Computed values

| Compound | Space group | Theory | Volume [Å³/atom] |
|---|---|---|---|
| TaV2Ge6 | C222, #21 | MACE-MPA-0 (machine-learned potential) | 15.3 |